{"formula": "InSb (F-43m) with Y on 3.12% of the In sites (4.5×10²⁰ cm⁻³)", "case": "periodic array of neutral dopants, at the undoped r2SCAN+rVV10 lattice, no spin-orbit coupling", "xc": "DFT-r2SCAN", "remark": "not checked against measurements", "host-band free-carrier density normalised to the dopant density": 0.00}
{"formula": "InP (F-43m) with As on 6.25% of the P sites (1.2×10²¹ cm⁻³)", "case": "periodic array of neutral dopants, at the undoped r2SCAN+rVV10 lattice, no spin-orbit coupling", "xc": "LAK on r2SCAN geometries", "remark": "not checked against measurements", "host-band free-carrier density normalised to the dopant density": 0.00}
{"formula": "Bi-substituted InSb (F-43m, 3.12% Bi occupancy on the Sb site, 4.5×10²⁰ cm⁻³)", "case": "periodic array of neutral dopants, at the undoped r2SCAN+rVV10 lattice, no spin-orbit coupling", "xc": "HSE06 on r2SCAN geometries", "remark": "not checked against measurements", "host-band free-carrier density normalised to the dopant density": 0.00, "computed undoped host band gap [eV]": 0.317, "computed lowest unoccupied minus highest occupied band energy in the doped supercell over the k-point set [eV]": 0.274}
{"formula": "Al-substituted InAs (F-43m, 1.56% Al occupancy on the In site, 2.8×10²⁰ cm⁻³)", "case": "periodic array of neutral dopants, at the undoped r2SCAN+rVV10 lattice, no spin-orbit coupling", "xc": "LAK on r2SCAN geometries", "remark": "not checked against measurements", "host-band free-carrier density normalised to the dopant density": 0.00}
{"formula": "MgZnO2(Pmc21):Ge_Mg 6.25%, 1.3×10²¹ cm⁻³", "case": "ordered alloy, periodic array of neutral dopants, at the undoped r2SCAN lattice, no spin-orbit coupling", "xc": "HSE06 on r2SCAN geometries", "remark": "not checked against measurements; one dopant per cell can't show mixed charge states", "host-band free-carrier density normalised to the dopant density": 0.00}
{"formula": "Lu-doped β-Ga2O3 (C2/m, 4.17% of Ga sites substituted, 1.6×10²¹ cm⁻³)", "case": "periodic array of neutral dopants, site beside 6 O, at the undoped r2SCAN lattice, site symmetry m, no spin-orbit coupling", "xc": "TASK on r2SCAN geometries", "remark": "not checked against measurements", "host-band free-carrier density normalised to the dopant density": 0.00}
{"formula": "rutile GeO2 (P42/mnm) doped with Si on 4.17% of the Ge sites (1.5×10²¹ cm⁻³)", "case": "periodic array of neutral dopants, at the undoped r2SCAN lattice, no spin-orbit coupling", "xc": "LAK on r2SCAN geometries", "remark": "not checked against measurements", "host-band free-carrier density normalised to the dopant density": 0.00}